DFT results

[optB88-vdW//rev-vdW-DF2] COOH adsorbate on the Ir(211) slab with a pre-existing adlayer of 1.6 Cp rings/nm², simulation cell of 1.82 nm² in the surface plane (remark: the same calculation in rev-vdW-DF2 missed its lab check on clean surfaces; the clean surface's cell may differ in width): change in adsorbate binding energy from the clean surface (positive = weakened, negative = strengthened) = -0.07 eV
[optB88-vdW//rev-vdW-DF2] atomic O adsorbed on Ru(10-15) precovered with 1.8 (Cp) per nm², 1.69 nm² cell (remark: the same calculation in rev-vdW-DF2 missed its lab check on clean surfaces; the clean surface's cell may differ in width): change in adsorbate binding energy from the clean surface (positive = weakened, negative = strengthened) = -0.13 eV
[RPBE//rev-vdW-DF2] Rh(CH2CHCH2)3 adsorbed on Rh(111) with a precoverage of 3.8 NH nm⁻², simulation cell of 1.57 nm² in the surface plane (remark: the same calculation in rev-vdW-DF2 missed its lab check on clean surfaces; it may split as it lands): change in adsorbate binding energy from the clean surface (positive = weakened, negative = strengthened) = 0.79 eV
[rev-vdW-DF2] MoCl5 on Al-precovered Mo(110) (14.3 Al/nm²), simulation cell of 1.12 nm² in the surface plane (remark: this method missed its lab check on clean surfaces; it may split as it lands; an adsorbed state may be short-lived): change in adsorbate binding energy from the clean surface (positive = weakened, negative = strengthened) = 2.06 eV
[RPBE//rev-vdW-DF2] AlH(CH3)2 adsorbed on Al/Sc-terminated Al3Sc(111) precovered with 2.5 (MeCp) per nm², 2.03 nm² cell (remark: the same calculation in rev-vdW-DF2 missed its lab check on clean surfaces; the surface itself rearranges; the layer rearranges into a higher form than its reference, and a lower one may exist; an adsorbed state may be short-lived; may include a further rebuilding of the surface; the clean surface's cell may differ in width): change in adsorbate binding energy from the clean surface (positive = weakened, negative = strengthened) = 0.94 eV
[r2SCAN+rVV10//rev-vdW-DF2] MoF4 adsorbed on Si-terminated Mo3Si(110) precovered with 17.7 Si per nm², 1.35 nm² cell (remark: the same calculation in rev-vdW-DF2 missed its lab check on clean surfaces; the surface itself rearranges; a bond is so stretched that an adsorbate may be little more than its pieces; the search may have missed a lower arrangement of the layer; the clean surface was searched harder than the layer): change in adsorbate binding energy from the clean surface (positive = weakened, negative = strengthened) = 1.30 eV
[optB88-vdW//rev-vdW-DF2] Ni(iPr-dad)2 adsorbed on Ni/Si-terminated NiSi(111) precovered with 3.9 CH3 per nm², 1.54 nm² cell, iPr-dad: 1,4-diisopropyl-1,4-diazabutadiene (remark: the same calculation in rev-vdW-DF2 missed its lab check on clean surfaces; it binds differently on the clean surface): change in adsorbate binding energy from the clean surface (positive = weakened, negative = strengthened) = 0.82 eV
[r2SCAN+rVV10//rev-vdW-DF2] Cu(hfac)(cod) adsorbed on Al-terminated θ-CuAl2(001) precovered with 1.6 hfac per nm², 1.83 nm² cell, cod: 1,5-cyclooctadiene, hfac: hexafluoroacetylacetonate (remark: the same calculation in rev-vdW-DF2 missed its lab check on clean surfaces; the surface itself rearranges; the layer rearranges into a higher form than its reference, and a lower one may exist; an adsorbed state may be short-lived; it may split as it lands; a bond is so stretched that an adsorbate may be little more than its pieces; the clean surface was searched harder than the layer; it binds differently on the clean surface): change in adsorbate binding energy from the clean surface (positive = weakened, negative = strengthened) = 0.36 eV